Task: estimate the r2SCAN + SOC result for MgCuGeO4 (space group Imma, #74).
Answer: Cu orbital magnetic moment (spin quantization axis along b) 0.025 μ_B and orbital moment μL of Cu for spins parallel to the a axis 0.028 μ_B